DFT results

compound & space group & method & average QTAIM charge of Hf [e] & average QTAIM charge of Ni [e] & average QTAIM charge of Sn [e] \\
\hline
HfNi6Sn & P4/mmm & r2SCAN & 1.60 & -0.36 & 0.56 \\